{"formula": "Ta₃VCr₂Co₂", "sg": "#107", "xc": "GGA-PBEsol", "computed band gap [eV]": 0.0}
{"formula": "ordered Mg₀.₂Cd₀.₈O", "sg": "#139", "case": "(110) slab, 9.3 Å film", "xc": "HSE", "computed band gap [eV]": 1.3}
{"formula": "ordered W₀.₅Mo₀.₅Te₂", "sg": "#35", "case": "two-dimensional crystal, 1 layer", "xc": "rVV10", "computed band gap [eV]": 1.0}
{"formula": "Sc6GeTe2S3", "sg": "C2", "xc": "HSE", "computed band gap [eV]": 0.0}
{"formula": "In₂VO₅", "sg": "#63", "case": "(010) slab, 10.7 Å film", "xc": "HSE", "remark": "doubtful", "computed band gap [eV]": 0.3}
{"formula": "Y2O3", "case": "(001) film, about 13 Å thick", "xc": "HSE", "computed band gap [eV]": 3.5}
{"formula": "ScAu₂Si", "sg": "#63", "case": "(110) slab, 11.1 Å film", "xc": "optPBE-vdW", "computed band gap [eV]": 0.0}
{"formula": "Ta₂Re₃W₂", "sg": "#8", "xc": "HSE", "computed band gap [eV]": 0.0}
{"formula": "SrCaNF", "sg": "R3m", "xc": "sX-LDA", "computed band gap [eV]": 2.3}
{"formula": "Pb₂Cd₂SnSe₅", "sg": "#166", "case": "(11-20) slab, 4.2 Å film", "xc": "HSE", "computed band gap [eV]": 2.1}
{"formula": "TiMo₂S₅Se", "sg": "#8", "xc": "HSE06+D3(BJ)", "computed band gap [eV]": 0.4}
{"formula": "Ta₅W", "sg": "#123", "case": "(110) slab, 4.6 Å film", "xc": "LDA", "computed band gap [eV]": 0.0}
{"formula": "CoAgAl2", "sg": "I-4m2", "case": "(100) surface, 11.0 Å film", "xc": "HSE", "computed band gap [eV]": 0.0}
{"formula": "Sc₆Ag₅Sn", "case": "film, in (001) orientation,, about 7 Å thick ({110} on the underlying cubic axes), with Mg for the outermost Ag", "xc": "HSE", "computed band gap [eV]": 0.0}
{"formula": "La2SnO", "sg": "P4/nmm", "case": "(001) surface, 9.2 Å film", "xc": "HSE", "computed band gap [eV]": 0.0}
{"formula": "Sn5S6", "sg": "C2/m", "case": "(110) surface, 11.8 Å film", "xc": "GGA-PBEsol", "remark": "doubtful: the cells may differ in a second way, such as a distortion that only some of them made, so their differences needn't come from the stated change", "computed band gap [eV]": 0.4}
{"formula": "Ta₂W", "sg": "#164", "xc": "HSE", "computed band gap [eV]": 0.0}
{"formula": "LiCNS", "sg": "Pnma", "case": "(010) surface, 3.6 Å film", "xc": "GGA-PBEsol", "computed band gap [eV]": 4.5}
{"formula": "Pb3CdSSe3", "sg": "Cm", "case": "(010) surface, 6.3 Å film", "xc": "HSE", "computed band gap [eV]": 1.0}
{"formula": "B₅PAs₃Sb", "sg": "#160", "case": "(11-20) slab, 6.8 Å film", "xc": "HSE", "computed band gap [eV]": 1.1}
{"formula": "V2In", "sg": "I4/mmm", "case": "(100) surface, 7.9 Å film", "xc": "HSE", "computed band gap [eV]": 0.0}
{"formula": "Sc₂Ge₂O₇", "sg": "#227", "xc": "HSE", "computed band gap [eV]": 5.6}
{"formula": "BaAgCuSb₂", "sg": "#129", "xc": "TM", "computed band gap [eV]": 0.0}
{"formula": "Fr₂MoOCl₅", "sg": "#107", "case": "(100) slab, 3.6 Å film", "xc": "HSE", "computed band gap [eV]": 2.9}